Calculations on the band of the skeletal bend at N bonded to two C and Hf (mixed with the skeletal bend at Hf bonded to three N and Si; 3 modes per cell) at the reacting site after the step Si-H* + Hf(NEtMe)4 → Si-Hf(NEtMe)3* + HNEtMe on H-terminated Si(111) (one H per surface Si atom) (1.2 nm² cell) with PBEsol (remark: not checked against measurements; the product may have lower forms) yield an infrared intensity per cell for polarization perpendicular to the surface of 8.0 km/mol.
With PBEsol, we obtain for the band of the O-H stretch of weakly hydrogen-bonded OH bonded to Si (2 modes per cell) at the reacting site before the step O-HfCl3* + H2O → O-HfCl2(OH)* + HCl (earlier: HfCl4 binds at O-H and loses Cl as HCl) on hydroxylated (101) face of α-cristobalite SiO2 with 4.9 OH nm⁻² present as single silanols (1.6 nm² cell) (remark: not checked against measurements; rough, from few k-points) an in-plane IR intensity per cell (x + y) of 670 km/mol.